Computed values

monoclinic Au$_{6}$Ag$_{5}$Ge [C2/m, #12] / MACE-MPA-0 (machine-learned potential) / min. optical phonon freq. at Γ (imag. as negative): 31.80 cm^-1